formula	symmetry	case	theory	remark	result
face-centered cubic Al	-	Pt_Al-V_Al complex, in the lowest form on its migration path	r2SCAN	the same calculation in PBEsol missed its lab check	trace of the relaxation volume tensor -9.4 Å³
amorphous Si₃N₄ with 4.3 NH₂ and 4.3 NH per 100 Å² of surface	-	methoxo(methyl)bis(methylcyclopentadienyl)hafnium adsorbed on a full inhibitor layer of acetic acid (bound by AcOH + NH2* → C2H3O2* + NH3; 4.3 per nm²), 1.16 nm² cell	r²SCAN+rVV10	one patch of a glass that a learned potential made; the slab has a lower form	minimum H(molecule)–O(inhibitor) distance 2.47 Å; vertical position of the precursor's Hf atom relative to the topmost non-hydrogen atom of the unperturbed layer, positive above 2.3 Å; Bader charge of the adsorbate 0.02 e
a-InGaZnO (In:Ga:Zn = 1:1:2)	-	O atom (of a hydroxyl; neighbours Ga at 1.87 Å (which has 4 O), Zn at 1.93 Å (4 O); H at 1.012 Å; 1.01 Å from the defect) at interstitial H (charge +1; as a hydroxyl; nearest metals Zn at 2.3 Å, Ga at 2.4 Å, Ga at 2.7 Å, Zn at 2.9 Å and Zn at 3.1 Å), 1 eV broadening, energy scale calibrated to ZnO's measured peak	LAK with a full core hole on r²SCAN geometries	such values missed their lab check; a learned potential made the glass; includes a lasting rearrangement of the glass	O K-edge absorption onset at a cross section of 0.25 Mb 533.72 eV; E_centroid (O K-edge XAS, 528–548 eV) 539.67 eV; location of the 1st of 2 maxima in the O K-edge absorption cross-section 535.8 eV; energy of the 2nd of 2 maxima in the oxygen K-edge X-ray absorption spectrum 538.6 eV
H_i close to the Si(001)–Si₃N₄ boundary	-	4.3 Å into the amorphous Si3N4 from interface 2, bonded to 1 N at charge +1, bonded to 1 Si at charge -1, Fermi level at the VBM of Si, against H2 molecules	r2SCAN	one site in one model; not checked against measurements	ΔH_f (q = +1) -0.15 eV; ΔH_f (q = 0) 2.17 eV; ΔH_f (q = -1) 1.25 eV
thermal ALD, film: MoSi₂, starting surface: tetragonal MoSi₂(112), Si-terminated, pulse sequence: MoI₄, Si₂Cl₆, H₂	-	doses: 10 Pa for 2 s then 100 Pa for 10 s then 100 Pa for 10 s, with 5 s purges	a mean-field microkinetic model on optB88-vdW//rev-vdW-DF2 (worse than guessing on published processes)	this model missed its lab check; growth from the precursor alone may be false; no growth of MoSi2; that may be false, as this functional puts deposition too far uphill	net Mo GPC at 300 °C 0.14 atoms/nm²; net Si GPC at 300 °C 0.00 atoms/nm²
CH₂C(C)C(C)CHCHCC(ads) on Ru(0001)	-	-	optB88-vdW//rev-vdW-DF2	the same calculation in rev-vdW-DF2 missed its lab check	energy of formation from CH₄(g) and H₂(g) 9.46 eV
diamond cubic Si	Fd3̄m, cubic	As_Si-Cᵢ complex, net spin 1 μB at charge 0 and 0 μB at charge -1	r2SCAN	it has rearranged away from the named sites; from an extrapolated curve; such barriers missed their lab check, and real ones can be far lower	height of the crossing point above the initial-state minimum in the configuration coordinate diagram, hole capture at q = -1 0.96 eV
adsorbate-free Co(0001) surface	-	ordered monolayer of the carboxylic acid C9H18O2 (R-COOH → RCOO* + ½ H2, R = octyl), 3.81 molecules per nm², 1 per cell	r²SCAN+rVV10 on rev-vdW-DF2 geometries	this kind of calculation missed its lab check; such changes were mostly too negative	ΔΦ -1.48 eV
adsorbed CH₃CH(CH₃)NCCH₃ on Si-terminated CoSi₂(111)	-	-	rev-vdW-DF2	-	minimum bond length from adsorbed-species carbon to surface cobalt 1.93 Å; minimum bond length from adsorbed-species nitrogen to surface silicon 1.83 Å; largest C-C bond length inside the adsorbate 1.53 Å; maximum C-N bond length within the adsorbate 1.48 Å
zinc-blende InP	F4̄3m, cubic	Cl_P, charge +2	r2SCAN	-	Cl displacement from the ideal lattice site 0.01 Å
second transition state in the aqueous oxidation of the Si-Si bond of Si(OH)3-SiH3 (a cluster model of silicon) by H2O2 with NH3	-	3 further explicit waters, etchant at 1 mol/L, its parts already together, multistep oxidation; at this point: Si-O forms, Si-Si breaks, O-O breaks and H transfer	ωB97M-V/SMD//B3LYP-D4	-	Wiberg bond index of the Si–Si bond to the leaving group 0.66; IAO partial charge of the central Si 1.60 e; leaving-silicon IAO charge 0.29 e
amorphous InGaZnO4 (cooled at 3 K/ps)	-	24 Zn atoms, defect-free, quenched sample 8	r2SCAN	not checked against measurements; a learned potential made the glass	initial-state Zn 1s core-electron binding energy (CEBE) relative to the mean of all Zn atoms, averaged across the 16 with bonds to 4 O 0.05 eV; initial-state Zn 1s core-electron binding energy (CEBE) relative to the mean of all Zn atoms, averaged across the 7 with bonds to 5 O -0.08 eV
the aqueous conversion of [Sn(C6H4O2)(H2O)2] (distorted seesaw, singlet, ligand bound by 2 phenolic O) to [Sn(C6H4O2)(H2O)] (trigonal pyramidal, singlet, ligand bound by 2 phenolic O)	-	balanced by liquid water; ligand, in any protonation state: catecholate	LC-ωPBE-D3(BJ)/SMD//B3LYP-D4 with no outer waters	not checked against measurements	change in standard Gibbs free energy at 25 °C -7.4 kJ/mol
a free-standing (100) film of 8 cation layers cut from tetragonal (P42/nmc) HfO2	-	indexed on a 3.6 × 3.6 × 5.2 Å cell, with 3 × (O added as a peroxide) on each face per 37 Å² cell	PBEsol on r²SCAN+rVV10 geometries	not checked against measurements; it may have no barrier to the lower form; only metastable	surface energy per unit area (mean of both faces, relative to the crystal and free O2 at 0 K) 2.03 J m⁻²; relative energy ΔE taking the bulk m-phase (P21/c) and isolated O₂ at 0 K as zero 716.6 meV per cation; absolute value of the vacuum-level discontinuity across the film 0.37 eV
bare Cu(100)	-	reaction SiMe3(NMe2) → C5H14NSi* + H* (by C-H scission; SiMe3(NMe2) = (dimethylamino)trimethylsilane), 1.01 nm² cell	RPBE//r²SCAN+rVV10	not checked against measurements	reaction energy with the products still adsorbed, referenced to the separated reactants 1.46 eV
a-SiO₂ with an OH site density of 4.1 sites/nm²	-	reaction O-H* + Ru(EtCp)2 → O-Ru(EtCp)* + EtCpH (Ru(EtCp)2 = bis(ethylcyclopentadienyl)ruthenium) at a full inhibitor layer of trimethoxy(phenyl)silane (bound by SiPh(OMe)3 + H* → SiC8H11O2* + CH4O; 2.1 per nm²), 1.45 nm² cell	r²SCAN+rVV10	not checked against measurements; one patch of a glass that a learned potential made; the slab has a lower form	saddle-point energy relative to the isolated reactants 2.07 eV; transition-state energy relative to the adsorbed state 2.81 eV; reaction energy with the products still adsorbed, referenced to the separated reactants 1.21 eV; reaction energy from the separated reactants to the separated products 1.86 eV